DFT results

formula & symmetry & case & functional & electronic density of states near the Fermi level (within about 0.2 eV) [states/eV per atom] \\
\hline
Ru2LaGe2(100) slab & No. 139 & 6.4 Å slab & PBEsol & 0.745 \\
NiAu5In4 & C2/m & - & SG4 & 0.430 \\